{"compound": "NH₄NaLi₂Lu₃Be₂F₁₇", "space_group": "P31c, no. 159", "method": "DFT-r2SCAN", "lattice mismatch strain on GaN(0001) (best symmetry-preserving match) [%]": 0.0, "smallest commensurate supercell area on GaN(0001) with strain ≤ 2% [Å²]": 26, "misfit strain for the best simple symmetry-preserving match to GaN(0001) [%]": 0.0, "strain ε at the optimal simple lattice match with GaN(0001) [%]": 0.0}
{"compound": "NH4Li3CaLu3BeF17", "space_group": "R3", "method": "DFT-r2SCAN", "lattice mismatch strain on GaN(0001) (best symmetry-preserving match) [%]": 2.0, "smallest commensurate supercell area on GaN(0001) with strain ≤ 2% [Å²]": 114, "misfit strain for the best simple symmetry-preserving match to GaN(0001) [%]": 2.0, "strain ε at the optimal simple lattice match with GaN(0001) [%]": 2.0}